Computed values

Ru₆ScZrC₂ (space group No. 123), superlattice with a 1 + 1 repeat
functional: LDA
density of states within about 0.4 eV of the Fermi level: 0.453 states/eV per atom

La2CF (space group R-3m)
functional: r²SCAN
density of states within about 0.4 eV of the Fermi level: 0.306 states/eV per atom

Sn₂WZrSe₄S₄ (space group No. 12), superlattice with a 1 + 1 repeat
functional: WC
density of states within about 0.4 eV of the Fermi level: 0.432 states/eV per atom

HfTiZr2N4 (space group P2/m), 2 + 2 superlattice
functional: GGA-PBE
density of states within about 0.4 eV of the Fermi level: 0.362 states/eV per atom

Cu₄PtNiCo₂ (space group No. 99), superlattice with a 2 + 2 repeat
functional: GGA-PBE
density of states within about 0.4 eV of the Fermi level: 0.839 states/eV per atom
spin polarisation near the Fermi level: -54.31 %
largest spin moment on one atom: 1.694 μB

AgAl (space group No. 129)
functional: GGA-PBE
density of states within about 0.4 eV of the Fermi level: 0.248 states/eV per atom

Ni₂CoFe₂ (space group No. 8)
functional: r²SCAN
density of states within about 0.4 eV of the Fermi level: 0.793 states/eV per atom
spin polarisation near the Fermi level: -65.64 %
largest spin moment on one atom: 2.981 μB

Pb₂Al₄CaBaSi₂ (space group No. 156), superlattice with a 1 + 1 repeat
functional: PBE+D3(BJ)
density of states within about 0.4 eV of the Fermi level: 0.286 states/eV per atom

PtPdGeSi (space group No. 6), superlattice with a 1 + 1 repeat
functional: r²SCAN
density of states within about 0.4 eV of the Fermi level: 0.247 states/eV per atom

W₂NbTaS₄Se₄ (space group No. 6), superlattice with a 2 + 2 repeat
functional: LDA
density of states within about 0.4 eV of the Fermi level: 0.441 states/eV per atom

NiCoHf (space group No. 115), superlattice with a 2 + 2 repeat
functional: GGA-PBE
density of states within about 0.4 eV of the Fermi level: 1.045 states/eV per atom
spin polarisation near the Fermi level: -22.01 %
largest spin moment on one atom: 0.565 μB

Mo₂Ta (space group No. 69)
functional: r²SCAN
density of states within about 0.4 eV of the Fermi level: 0.527 states/eV per atom